Computed values

| compound | symmetry | method | remark | top zone-centre optical mode [cm-1] |
|---|---|---|---|---|
| rhombohedral VTi3C3N | R3m | PBEsol | without LO-TO splitting | 731 |
| orthorhombic ordered Mg0.5Zn0.5Se | Pmn21 | PBEsol | without LO-TO splitting | 303 |